When ordered NbSe$_{0.5}$S$_{1.5}$ (space group Cm, No. 8) is calculated with rVV10 (remark: doubtful: the cell and its end members may not have kept one structure), the energy of mixing from NbSe2 and NbS2 in the R3m structure is -1.827 meV/atom.